## Sr2YSbO6 (P21/c), Cl substituting for O (site 3 of 3), 1 in 24
DFT (PBEsol) results
remark: doubtful
net spin magnetisation per cell: 0.109 μB
largest atomic spin magnetic moment: 0.017 μB

## Tl2WCl4Br2 (C2/m)
DFT (PBEsol) results
lattice constant a: 12.22 angstrom
cell length b: 6.870 angstrom
lattice parameter c: 6.883 angstrom
calculated density: 6.201 g/cm³
mean nearest-neighbor separation: 2.606 angstrom
conventional unit-cell parameter β: 124.0 deg

## CaMgAu2 (P4/mmm), (110) face, 12.1 Å film
DFT (r2SCAN) results
specific surface energy: 0.75 J/m²

## HgP2 (P4_32_12)
PBE0 results
calculated widest band gap in the vicinity of the Fermi level: 2.502 eV
calculated energy gap between occupied and unoccupied states: 2.502 eV

## Nb6RuIn (Pm-3), Ru-site Ir (Ir_Ru), 1 in 4
DFT (r2SCAN) results
lattice constant a: 5.219 angstrom
⟨d⟩ from the doped site to its 12 NNs: 2.899 angstrom
ΔV_atom/V_atom: 0.031 %

## ThCu2P2 (P-3m1), (11-20) face, 7.9 Å film
DFT (PBEsol) results
EA: 3.38 eV

## Ca5GaGe2 (I4/mcm), Ga-site In (In_Ga), 1 in 4
PET-MAD-S 1.6 (machine-learned potential) results
ΔE_sub: -0.35 eV

## InGa2PAs2 (Cm)
DFT (LDA) results
calculated widest band gap in the vicinity of the Fermi level: 0.270 eV
calculated energy gap between occupied and unoccupied states: 0.270 eV

## ordered PdIn0.5Ga0.5 (P4/mmm)
hybrid DFT (HSE06) results
calculated band gap Eg: 0.00 eV

## MgAg2InF7 (Imma), In-site Al (Al_In), 1 in 4
SOGGA11 results
remark: doubtful: it includes the strain energy of another functional's geometry
ΔE_sub: -3.59 eV

## Ag12Zn3Sn (P4/mmm)
DFT (r2SCAN) results
lattice constant a: 4.138 angstrom
lattice parameter c: 15.94 angstrom

## SrNiAl2 (R-3m), (11-20) face, 12.5 Å film
DFT (PBEsol) results
DOS within ~0.2 eV of EF: 0.757 states/eV per atom

## SrMgPd2Ga (I-4m2), (100) face, 4.2 Å film
hybrid DFT (HSE06) results
vacuum work function: 3.14 eV

## Y3Lu3Ru4Ni2 (I4/mmm)
vdW-DF2 results
DOS within ~0.4 eV of EF: 0.510 states/eV per atom

## HfNb2Se6 (C2/m)
rev-vdW-DF2 results
remark: doubtful: it includes the strain energy of another functional's geometry
formation energy from the elements: -1.02 eV per atom

## ordered Sn0.25Ge0.75Te (Amm2)
hybrid DFT (HSE06) results
DOS within ~0.4 eV of EF: 0.179 states/eV per atom